With Miller's rule for second-harmonic generation (r2SCAN's χ⁽²⁾, scaled to HSE06's gap), we obtain for tetragonal Zr3GeO8 (I-42m, tetragonal) a largest phase-matchable effective SHG coefficient at 1064 nm of 2.13 pm/V.

Calculations on Rb3Ta(O2)4 (I-42m) with Miller's rule for second-harmonic generation (r2SCAN's χ⁽²⁾, scaled to HSE06's gap) yield a largest phase-matchable effective SHG coefficient at 1064 nm of 0.00 pm/V.